{"formula": "TaHfC2", "sg": "R-3m", "case": "(11-20) slab, 4.8-Å-thick slab", "xc": "DFT-PBE", "density of states within about 0.2 eV of the Fermi level [states/eV per atom]": 0.460}
{"formula": "TiTa2C3", "sg": "Immm", "case": "(010) slab, 8.9-Å-thick slab", "xc": "WC", "density of states within about 0.2 eV of the Fermi level [states/eV per atom]": 0.261}
{"formula": "WMg", "case": "(100)-oriented film, about 12 Å thick, with indium in place of the outermost magnesium", "xc": "DFT-PBE", "density of states within about 0.2 eV of the Fermi level [states/eV per atom]": 0.687}
{"formula": "CoWSi", "sg": "Pnma", "case": "(100) slab, 6.0-Å-thick slab", "xc": "DFT-PBEsol", "density of states within about 0.2 eV of the Fermi level [states/eV per atom]": 0.712}